w-aluminum nitride, nearest-neighbor Ge_Al–Sc_Al pair, charge 0, spin 1/2, about C1 symmetry, nucleus: N with 2 Al at 1.84 to 1.86 Å, 1 Ge at 1.89 Å and 1 Sc at 2.08 Å, 1.89 Å from the atom with the most spin by HSE (remark: this charge is never the stable one; the sign means little, as η is near 1) -> ¹⁴N quadrupole coupling constant e²qQ/h 1.91 MHz, electric field gradient asymmetry parameter 0.94
wurtzite GaN in P63mc, Sc on Ga's site next to interstitial N, charge +2, spin 1/2, about Cs symmetry, nucleus: N with 3 Ga at 1.92 to 1.96 Å and 1 Sc at 2.03 Å, 2.8 Å from the atom with the most spin, mean of 2 alike by r²SCAN on HSE06 geometries -> ¹⁴N quadrupole coupling constant e²qQ/h -2.08 MHz, Voronoi spin population of the atom 0.019 electrons
cubic BN (boron nitride) in F-43m, no. 216, nearest-neighbor Si_B–Si_B pair, charge +1, spin 1/2, about C2v symmetry, nucleus: N with 3 B at 1.57 Å and 1 Si at 1.73 Å, 1.73 Å from the atom with the most spin, mean of 2 alike by r²SCAN on HSE06 geometries -> ¹⁴N quadrupole coupling constant e²qQ/h -0.74 MHz, Voronoi spin population of the atom 0.007 electrons